First-principles data

1. In<sub>2</sub>GaAlSb<sub>4</sub> [I-42m, tetragonal]: PET-MAD-S 1.6 (machine-learned potential) formation energy per atom -0.2 eV/atom
2. Mg4ZnO5 [R3m]: r2SCAN meta-GGA formation energy per atom -2.6 eV/atom
3. Ag<sub>2</sub>LaInSi [I4mm, tetragonal]: optB88-vdW formation energy per atom -0.4 eV/atom
4. CaPdZnGe [R3m, rhombohedral]: PET-MAD-S 1.6 (machine-learned potential) formation energy per atom -0.6 eV/atom
5. Y<sub>3</sub>Ag<sub>3</sub>ZrTe<sub>8</sub> [R-3m, rhombohedral]: r2SCAN meta-GGA formation energy per atom -1.0 eV/atom
6. GeCd<sub>2</sub>Zn<sub>3</sub>O<sub>6</sub> [R3, rhombohedral]: GGA-PBEsol formation energy per atom -1.2 eV/atom
7. BaMgPd<sub>2</sub>Zn [I-4m2, tetragonal]: r2SCAN meta-GGA formation energy per atom -0.5 eV/atom
8. AgCuSn<sub>2</sub> [P4/mmm, tetragonal]: r2SCAN+SOC formation energy per atom 0.2 eV/atom
9. BaO<sub>4</sub>Br<sub>2</sub> [Ccce, orthorhombic]: BLYP+D3(BJ) formation energy per atom -1.0 eV/atom
10. LuSi [Cmcm, orthorhombic]: r2SCAN meta-GGA formation energy per atom -0.9 eV/atom
11. LuAlTa<sub>2</sub>O<sub>8</sub> [Cmmm, orthorhombic]: HSE06 hybrid DFT formation energy per atom -3.1 eV/atom
12. SiO2 [I-4]: DFT-LDA (remark: doubtful: it includes the strain energy of another functional's geometry) formation energy per atom -3.1 eV/atom; vs lab value: SiO2 (phase not stated): formation enthalpy = -910.9 kJ/mol (298 K)
13. NaLi2PBr6 [R-3]: GGA-PBEsol formation energy per atom -1.2 eV/atom
14. CuInTe<sub>2</sub> [R3m, rhombohedral]: TPSS (remark: doubtful: it includes the strain energy of another functional's geometry) formation energy per atom -0.2 eV/atom; vs lab value: CuInTe2 (I-42d): formation enthalpy = -0.2775 eV/atom
15. BiIn2SbTe6 [Pm]: r2SCAN meta-GGA (remark: doubtful: it includes the strain energy of another functional's geometry) formation energy per atom -0.3 eV/atom
16. Y<sub>2</sub>ScZrP<sub>4</sub> [P2/m, monoclinic]: GGA-PBEsol formation energy per atom -1.6 eV/atom